Ce$_2$LaLi$_3$S$_6$ (space group #12) / r²SCAN / 5d-projected electron count per La site in the occupied bands: 1.7 / 4f-projected electron count per La site in the occupied bands: 0.2 / occupied La 4f band center relative to the valence band maximum: -2.70 eV / 5d-projected electron count per Ce site in the occupied bands: 1.7 / 4f-projected electron count per Ce site in the occupied bands: 1.2 / occupied Ce 4f band center relative to the valence band maximum: -0.36 eV
Rb$_3$ScTe$_6$Y$_2$ (space group #12) / r2SCAN + SOC / energy separation of the spin-split valence bands: 0.00 meV / k-linear spin-splitting coefficient of the valence band: 0.00 eV Å / conduction-band spin splitting: 0.00 meV / spin-splitting parameter α of the conduction band: 0.00 eV Å
Ir$_5$RuZr$_6$ (space group #10), recoil-free γ-ray resonance absorption by iridium-193 / r²SCAN / site-averaged isomer shift δ$_{IS}$ (rel. to Ir metal): 1.41 mm/s
K3MoF8 (space group C2/c) / r2SCAN+U / V/N: 16 Å^3/atom
CaK$_2$O$_{10}$Si$_4$ (space group #2) / r2SCAN + SOC / energy separation of the spin-split valence bands: 0.00 meV / k-linear spin-splitting coefficient of the valence band: 0.00 eV Å / conduction-band spin splitting: 0.00 meV / spin-splitting parameter α of the conduction band: 0.00 eV Å
Fe$_2$O$_{18}$Se$_6$Sr$_3$ (space group #167) / r2SCAN+U / 3d-projected electron count per Fe site in the occupied bands: 5.6 / occupied Fe 3d band center relative to the valence band maximum: -5.81 eV / 4p-projected electron count per Se site in the occupied bands: 2.1 / occupied Se 4p band center relative to the valence band maximum: -4.69 eV / 2p-projected electron count per O site in the occupied bands: 5.0 / occupied O 2p band center relative to the valence band maximum: -2.55 eV
Mn$_2$O$_6$Y (space group #162) / r2SCAN+U / elastic stiffness constant C$_{11}$: 267 GPa / elastic stiffness constant C$_{12}$: 149 GPa / elastic stiffness constant C$_{13}$: 121 GPa / elastic stiffness constant C$_{33}$: 204 GPa / elastic stiffness constant C$_{44}$: 73.3 GPa / elastic stiffness constant C$_{15}$: 29.4 GPa
GdO$_8$ScV$_2$ (space group #119) / r²SCAN / heat of formation: -3.2 eV/atom
ilmenite-type CoMnO$_3$ / r2SCAN+U / elastic stiffness constant C$_{15}$: -2.2 GPa
Mn$_2$N$_4$Sr$_3$ (space group #52) / r2SCAN shifted to the HSE06 gap / calculated optical absorption onset relative to E$_g$: 0.11 eV / direct optical absorption onset E$_{onset}$ at 10 μm⁻¹: 1.73 eV / direct optical absorption coefficient α at λ = 589 nm: 20 per μm / η$_{max}$ of an ideal 0.5 μm thick solar cell (direct transitions only): 29.5 %
Co2PaO6 (space group P-31m) / r2SCAN+U / ΔE$_{hull}$: 107 meV per atom / crystal density: 7.67 g/cc / formation energy per atom including spin-orbit coupling: -2.124 eV/atom
Pd3Ge (space group Pnma) / r²SCAN / CIELAB lightness: 80 / CIELAB a* (+ red, − green): 0.00 / color parameter b*: 5 / chroma (C*$_{ab}$): 5